Calculated properties

formula  symmetry  system  method  remark  result  lab value
silicon (111) with a dihafnium silicide overlayer, with interfacial P  -  -  r2SCAN with HSE06 band edges  this method failed its lab check  φ_Bn 0.45 eV; φ_Bp 0.67 eV  -
orthorhombic dicalcium stannide (001)/cubic strontium oxide (100) interface  -  -  r2SCAN+rVV10  -  work of separation 0.63 J/m2; smallest cross-interface atomic separation 2.36 Å; interface dipole (ID) 2.18 eV  -
orthorhombic ZrPtGe (100)/tetragonal Ga2AsP (001) [zincblende (100)] interface  -  -  r2SCAN+rVV10  -  smallest cross-interface atomic separation 2.45 Å; interface dipole (ID) -0.54 eV  -
WZn on amorphous ZrO2  -  -  r²SCAN  a learned potential made the glass; this method failed a lab check: effective work function on HfO₂  effective metal work function 3.942 eV  -
hexagonal Al5C3N (0001)/orthorhombic thallium fluoroberyllate (100) stack  -  -  r2SCAN+rVV10 with HSE06 band edges  -  VBM of Al5C3N relative to Tl2BeF4 2.96 eV; CBM of Al5C3N relative to Tl2BeF4 0.20 eV  -
rhombohedral Ca2AsI (0001)/hexagonal cadmium selenide (0001)A interface  -  -  r2SCAN+rVV10  -  work of separation 0.75 J/m2; smallest cross-interface atomic separation 2.82 Å; interface dipole (ID) -0.15 eV  -
trigonal SrGeTeO6 (11-20)/monoclinic alumina (100) interface  -  -  r2SCAN+rVV10  -  work of separation 1.53 J/m2; smallest cross-interface atomic separation 1.81 Å; interface dipole (ID) 0.36 eV  -
monoclinic tantalum triselenide (001)/tetragonal Ga2AsP (100) [zincblende (110)] interface  -  -  r2SCAN+rVV10  this method failed a lab check: work of separation  work of separation 0.44 J/m2  -
Pm-3m NiAl(111) on Cmcm AgCuS(100)  -  -  r2SCAN+rVV10  -  smallest cross-interface atomic separation 2.20 Å; interface dipole (ID) -0.41 eV  -
hexagonal copper aluminum oxide (11-20)/ferroelectric orthorhombic hafnium oxide (210) interface  -  -  r2SCAN+rVV10  -  work of separation 2.14 J/m2; smallest cross-interface atomic separation 1.75 Å; interface dipole (ID) -0.35 eV  -
beryllium telluride  F-43m, #216  -  dielectric-dependent hybrid r2SCAN  -  calculated E_g (with SOC) 2.75 eV  band gap 2.8 eV (zinc blende, 300 K, indirect, optical reflection)
La substituting for Ti at the interface between Ti3SiC2(0001) and 4H-SiC(0001)  -  at a coverage of 3.05 × 10¹⁴ atoms cm⁻²  HSE06  a lone dopant may differ; an idealized interface; the same calculation in r2SCAN failed its lab check on Si and Ge  impurity segregation energy (interface minus bulk Ti3SiC2) 0.46 eV; ΔΦ_Bn (doped − undoped) 0.53 eV  -
lanthanum scandate/CaHfxTi1−xO3 (x = 0.75) on a (001) CaHf0.75Ti0.25O3 substrate  -  -  a dielectric-dependent hybrid + spin-orbit coupling  -  VBM of LaScO3 relative to CaHf0.75Ti0.25O3 0.279 eV; calculated band gap E_g of LaScO3 6.211 eV; calculated band gap E_g of CaHf0.75Ti0.25O3 5.063 eV  -
chalcopyrite CaGeN2 (001)/cubic aluminum phosphide (100) interface  -  -  r2SCAN+rVV10  -  work of separation 3.64 J/m2; smallest cross-interface atomic separation 1.92 Å; interface dipole (ID) -2.79 eV  -
L12 ScRh3 (100)/tetragonal PrSF (001) interface  -  -  r2SCAN+rVV10  -  smallest cross-interface atomic separation 2.38 Å; interface dipole (ID) 0.18 eV  -
P42/mbc SeO2(100) on R-3c Al2O3(11-23)  -  -  r2SCAN+rVV10 with HSE06 band edges  -  VBM of SeO2 relative to Al2O3 -3.25 eV; CBM of SeO2 relative to Al2O3 -6.43 eV  -